DFT results

GePt2SnTi2 (R3m, #160) | DFT-PBEsol | frequency of the lowest Γ-point optical mode (negative values denote imaginary frequencies) 81.33 cm-1
Al2MgS4 (R-3m, #166) | vdW-DF3-opt2 | frequency of the lowest Γ-point optical mode (negative values denote imaginary frequencies) 57.65 cm-1
zircon LuO4V, -1.2% uniaxial strain along [001] | DFT (r2SCAN) | frequency of the lowest Γ-point optical mode (negative values denote imaginary frequencies) 94.09 cm-1 | average electronic part of the relative permittivity 4.141 | mean long-wavelength refractive index 2.035 | double refraction (ne − no) 0.178
As4HgIn4Se (R3m, #160) | DFT-PBEsol | frequency of the lowest Γ-point optical mode (negative values denote imaginary frequencies) 21.80 cm-1
Ag2F5Sc (Immm, #71) | DFT-PBEsol | frequency of the lowest Γ-point optical mode (negative values denote imaginary frequencies) 50.54 cm-1 | average electronic part of the relative permittivity 3.145 | mean long-wavelength refractive index 1.773
B19 IrW, -1.5% biaxial strain in the (010) plane | DFT (r2SCAN) | frequency of the lowest Γ-point optical mode (negative values denote imaginary frequencies) 97.48 cm-1
AuBiPb (F-43m, #216), on the lattice of AuSnBi | DFT-PBEsol | frequency of the lowest Γ-point optical mode (negative values denote imaginary frequencies) 85.46 cm-1
TaFePtPd (I-4m2) | hybrid DFT (HSE06) | frequency of the lowest Γ-point optical mode (negative values denote imaginary frequencies) 98.41 cm-1